1. bare Si(001)-(2×1) surface, biaxial strain +1.5%, reaction P (second layer) + Si (top layer) → P (top layer) + Si (second layer) (direct exchange between the top two layers; the two bonded atoms swap places directly, with no adatom or vacancy to help), in-plane supercell area 2.44 nm²: RPBE//r2SCAN+rVV10 (remark: not checked against measurements; a bare dimer is flat rather than buckled in some state; a higher saddle may lie on the way; its electronic state is in doubt; on this stretched face a flat dimer may be lower) ΔE‡ 1.34 eV, reverse barrier 1.94 eV, overall activation energy, largest rise from any state to a later one 1.35 eV
2. β-Si3N4(0001) with 6.0 OH and 6.0 NH per nm², reaction O-[C3H9Si]* + MoCl5 → O-MoCl4* + [C3H9Si]Cl at a full inhibitor layer of (dimethylamino)trimethylsilane (bound by SiMe3(NMe2) + H* → SiC3H9* + C2H7N; 2.0 per nm²), 1.50 nm² cell: rev-vdW-DF2//r2SCAN+rVV10 (remark: not checked against measurements; the slab has a lower form) ΔE_rxn (separated reactants → adsorbed products) 0.02 eV
3. adlayer of RuCp on Ru/Si-terminated CsCl-type RuSi(110), slab cell with a surface area of 1.7 nm²: rev-vdW-DF2 (remark: not checked against measurements) average formation energy per adsorbate with respect to solid Ru, CH4 gas and H2 gas, 4.1 adsorbates/nm² 5.66 eV
4. Ru(0001), with a quarter layer of O in hcp hollows (2×2), after adsorbing 7.9 F per nm², 1.01 nm² cell: r2SCAN+rVV10 (remark: from a provisional projection) ⟨ICOHP⟩ before modification (intact back bonds to O and Ru, surface Ru receiving 1 added F) -1.64 eV, modified-surface average ICOHP of uncleaved back bonds to oxygen and ruthenium, for surface ruthenium bound to 1 of the introduced fluorine atoms -1.59 eV